DFT results

compound & space group & theory & remark & energy of mixing from V4CrRh and Ta4CrRh in the Cmmm structure [meV/atom] \\
\hline
monoclinic Ta2V2CrRh & Pm & OFR2 & doubtful: it includes the strain energy of another functional's geometry & 29.65 \\